[DFT-PBE] W4GeSi7 (space group Pm): near-Fermi-level density of states (DOS, window half-width ≈ 0.4 eV) = 0.153 states/eV per atom
[DFT-PBEsol] LaYSc2O6 (space group Cm): formation enthalpy = -3.53 eV atom⁻¹
[SevenNet-0+D3(BJ) (machine-learned potential)] TaNb5O15 (space group P1): polycrystalline transverse sound velocity = 2.884 km/s, elastic Debye temperature θ_D = 406.1 K
[DFT-PBEsol] GaF3 (space group Pm-3m): lattice parameter along the a axis = 3.779 Å, crystal density = 3.898 g cm⁻³, average nearest-neighbor distance = 1.890 Å, Ga–neighbour distance averaged over the 6 closest atoms = 1.890 Å; vs measured: GaF3 (R-3c): density = 4.475 g/cm³
[DFT (r2SCAN)] (11-20)-oriented AgCrS2 surface (space group R3m), 7.1-Å-thick slab: magnetic moment = 0.75 μB/atom
[DFT-PBEsol] (100)-oriented In2GaP3 surface (space group Imm2), 8.1-Å-thick slab: ionisation energy = 5.26 eV
[DFT-PBE] AlGa5Se6, sheet (remark: doubtful): conduction band minimum below the vacuum level = 3.83 eV
[DFT-PBE] CuGaPCl (space group I212121), substitutional silicon impurity at the gallium site, 25% Si substitution: calculated HOMO-LUMO energy gap ΔE_HL = 0.000 eV
[DFT-PBEsol] (11-20)-oriented FeCo2Ni4 surface (space group R-3m), 4.9-Å-thick slab: surface energy per unit area = 2.75 J m⁻²
[PET-OMAD-S (machine-learned potential)] (11-20)-oriented In2NP surface (space group R3m), 5.7-Å-thick slab: surface energy per unit area = 0.73 J m⁻²
[PET-OMat-S (machine-learned potential)] SnC3Si8 (space group Cm): elastic Debye temperature θ_D = 454.5 K
[r2SCAN+D3(BJ)] TaMoSe4 (space group Cm): volume per atom = 21.1 Å³/atom